optB88-vdW//rev-vdW-DF2 run on the reaction Rh(C2H5)Cl2* → Rh(C2H4)Cl2* + H* on Rh(111) (remark: the same calculation in rev-vdW-DF2 missed its lab check) finished: E_a from the adsorbed reactant = 0.64 eV
optB88-vdW//rev-vdW-DF2 run on NH3(a) → NH2(a) + H(a) on the Mo(110) surface with a preadsorbed bromine density of 6.2 atoms/nm², 1.12 nm² cell (remark: the same calculation in rev-vdW-DF2 missed its lab check on clean surfaces' barriers) finished: E_a from the adsorbed reactant = 1.08 eV, reverse E_a relative to isolated adsorbed products = 1.64 eV, change in transition-state energy from the clean surface, with both energies relative to the gas = 0.22 eV